Y<sub>2</sub>PdGa (P2<sub>1</sub>/m, no. 11) by DFT (r2SCAN) -> C44 43.8 GPa, C55 23.0 GPa, C66 44.5 GPa, C15 -4.5 GPa, C25 2.8 GPa, C35 5.8 GPa